r²SCAN gives Sr2PbGe3Sb3As (Cm) an E<sub>form</sub> of -0.39 eV/atom.

HSE06 predicts that In3GaAlN5 (Cm) has a computed E<sub>gap</sub> of 1.51 eV.